Computed values

| Compound | Space group | Method | Log moment slope with log volume | Hydrostatic bulk modulus [GPa] |
|---|---|---|---|---|
| tetragonal FeMoV4 | #123 | r2SCAN | 4.09 | 172 |
| hexagonal PtCa6P2 | #189 | r2SCAN+rVV10 | 0.92 | 50.1 |
| rhombohedral InNi5Ca | #166 | r2SCAN | 2.13 | 128 |
| tetragonal Rh2EuSi2 | #139 | r2SCAN | 0.02 | 119 |
| Ag3Cr2TiSe6 | C2/m | r2SCAN | 0.57 | 48.2 |
| tetragonal RhFeV2 | #123 | r2SCAN | 2.47 | 167 |
| La5In3Br | P63/mcm | r2SCAN | -1.04 | 44.1 |
| MnNiRh2 | P4/mmm | r2SCAN | 0.71 | 209 |
| tetragonal Ga5NiCo4 | #123 | r2SCAN | 2.28 | 179 |
| rhombohedral Mn2LaSi | #160 | r2SCAN | 0.83 | 66.5 |
| tetragonal FeW4V5 | #123 | r2SCAN | 3.19 | 226 |
| tetragonal InIrZr2 | #123 | r2SCAN | 2.88 | 128 |
| VMn5Al4 | P4/mmm | r2SCAN | 1.01 | 91.4 |
| orthorhombic Au2La5O2 | #69 | r2SCAN+rVV10 | -0.65 | 72.2 |
| monoclinic PdFeSe4 | #12 | r2SCAN+rVV10 | 0.67 | 46.2 |
| monoclinic Cu2La2O5 | #15 | r2SCAN | 0.37 | 141 |